Simulation summary

With EAM (force field), we obtain for Ta5WMo4 (P4/mmm) a bulk modulus of 222 GPa.
Calculations on SnInCo2Ir2Hf2 (P-4m2) with PET-OMat-S (machine-learned potential) yield a bulk modulus of 169 GPa.
With PBEsol, we obtain for Y4AsN2Se (P2/m) a bulk modulus of 118 GPa.
Calculations on CrLaH6 (R-3m) with PBEsol (remark: not the ground state) yield a bulk modulus of 59 GPa.
With r²SCAN, we obtain for HfRhSn (Pnma) a bulk modulus of 132 GPa.
With HSE06, we obtain for PbPt5Ge (P4/mmm) a bulk modulus of 199 GPa.
Calculations on Ag5Si3 (C2/m) with PET-OMAD-S (machine-learned potential) yield a bulk modulus of 102 GPa.
Calculations on TiNBr (R-3m) with MACE-MPA-0+D3(BJ) (machine-learned potential) yield a bulk modulus of 51 GPa.
With PBEsol, we obtain for CaP4 (P2_1/c) a bulk modulus of 51 GPa.
Calculations on VMo3S8 (Cmcm) with rVV10 yield a bulk modulus of 57 GPa.
Calculations on ZnGaMn4 (Cmmm) with SevenNet-l3i5 (machine-learned potential) yield a bulk modulus of 136 GPa.
With r²SCAN, we obtain for Ag3Fe (Pm-3m) (remark: not the ground state; doubtful: the run may have ended in a false, metastable or unconverged electronic or spin state) a bulk modulus of 111 GPa.